First-principles data

Al4PAs3 [Amm2, no. 38], under 2 GPa by LAK => theoretical smallest direct gap 2.125 eV
InLaMgSr [P4mm, no. 99] by HSE => density of states within about 0.2 eV of the Fermi level 0.580 states/eV per atom, mean Fermi velocity 3.884 10⁵ m/s, shear modulus (Hill average) 17.74 GPa, Young's modulus (Hill average) 44.88 GPa, elastic constant C11 45.07 GPa, elastic constant C12 24.01 GPa
ScCo [Pm-3m] by GGA-PBEsol => magnetic moment 0.00 μB per atom
Cu2NiSc3 [Cmmm, no. 65], under 2 GPa by r²SCAN => volume 16.2 Å³ per atom
MoV3 [P4/mmm, no. 123] by GGA-PBEsol => density 7.652 g/cm³, mean distance to the nearest neighbour 2.598 Å, lattice constant a 4.240 Å, lattice constant c 3.002 Å, mean distance from the Mo site to its 8 nearest neighbours 2.598 Å
PbSi5 [C2/m, no. 12], (001) in-plane biaxial strain of +2.4% by r²SCAN => volume 23.7 Å³ per atom
strontium aluminum niobate [I4/m, no. 87] by GGA-PBEsol => formation energy -3.15 eV per atom
Zn4CdO5 [R3m, no. 160], (0001) in-plane biaxial strain of +3% by HSE => lattice constant a 3.390 Å, lattice constant c 39.70 Å, density 5.723 g/cm³, mean distance to the nearest neighbour 1.998 Å, shortest distance from O to its first shell of neighbours 1.963 Å, longest distance from O to its first shell of neighbours 2.222 Å
K4SeS3 [P3m1, no. 156] by GGA-PBEsol => hole mass (harmonic mean over directions) 0.985 m_e, shear modulus (Hill average) 10.25 GPa, Young's modulus (Hill average) 25.71 GPa, highest zone-centre vibration of the computed cell 451.5 cm⁻¹, energy of mixing from KS and KSe in the P63/mmc structure 5.248 meV/atom, Poisson's ratio (Hill average) 0.254
ScBaLiP2 [I-4m2, no. 119] by WC => theoretical smallest direct gap 0.960 eV
MoWHfTa [P4mm, no. 99] by r²SCAN => phonon-limited resistivity at 300 K 16.3 μΩ cm
InPO2 [R-3m, no. 166] by r2SCAN-L => volume 14.1 Å³ per atom
Be4IrGa [F-43m] by r²SCAN => density 8.641 g/cm³, mean distance to the nearest neighbour 2.285 Å, lattice constant a 6.119 Å, mean distance from the Ga site to its 16 nearest neighbours 2.565 Å
In4As3Sb [R3m, no. 160] by GGA-PBEsol => volume 29.8 Å³ per atom
W4SeTe7 [Cm, no. 8], under uniaxial strain of -0.8% in the [001] direction by rVV10 (remark: without LO-TO splitting) => highest zone-center phonon 247 cm⁻¹
Al2In2PAs3 [P3m1, no. 156] by r²SCAN (remark: without LO-TO splitting) => highest zone-center phonon 426 cm⁻¹
SnGa2MgO6 [P-3m1, no. 164] by r2SCAN+rVV10 => electron effective mass 0.31 electron masses
PdHf [P4/nmm, no. 129] by r²SCAN => volume 18.2 Å³ per atom
W2NbTiN4 [Pmm2, no. 25] by GGA-PBEsol => phonon-limited resistivity at 300 K 55.7 μΩ cm
copper aluminum ditelluride [R3m, no. 160] by LDA (remark: doubtful: it includes the strain energy of another functional's geometry) => formation energy -0.23 eV per atom
SrBaSb2O4Cl2 [Amm2, no. 38] by GGA-PBEsol (remark: without LO-TO splitting) => highest zone-center phonon 583 cm⁻¹
HgAu2GeS2Te2 [Fmm2, no. 42] by HSE => theoretical smallest direct gap 0.357 eV
BeRb2O2 [I4/mmm, no. 139] by MACE-MPA-0 (machine-learned potential) (remark: without LO-TO splitting) => highest zone-center phonon 1400 cm⁻¹
Zn5Mg2S7 [R3m, no. 160], at the lattice parameters of Mg2Cd5S7 by HSE (remark: without LO-TO splitting) => highest zone-center phonon 344 cm⁻¹
Rb6Fr2Te3Se [Fmm2, no. 42] by PET-MAD-S 1.6 (machine-learned potential) => volume 51.8 Å³ per atom
potassium hexafluoroaurate [R-3, no. 148] by GGA-PBEsol => elastic constant C13 7.74 GPa, elastic constant C33 35.18 GPa, elastic constant C44 6.42 GPa, Poisson's ratio (Hill average) 0.284, longitudinal speed of sound in a polycrystal 2.230 km/s, transverse speed of sound in a polycrystal 1.224 km/s
B4N3P [Cm, no. 8], (001) in-plane biaxial strain of -0.5% by vdW-DF2 => volume 7.5 Å³ per atom
Lu3MgO [Pmmm, no. 47] by GGA-PBEsol => volume 20.6 Å³ per atom
Al2GaPO7 [Cm] by BEEF-vdW => formation energy -2.57 eV per atom
Al6In2AgZn [Amm2, no. 38] by LDA => volume 18.6 Å³ per atom
TaVTi4Ga2 [I4/mmm], -2% biaxial strain in the (001) plane by GGA-PBEsol => theoretical band gap 0.00 eV
Hf2VSSe5 [P3m1] by r2SCAN+rVV10 => density 6.627 g/cm³, mean distance to the nearest neighbour 2.589 Å, lattice constant a 3.640 Å, lattice constant c 18.23 Å, mean distance from the V site to its 6 nearest neighbours 2.548 Å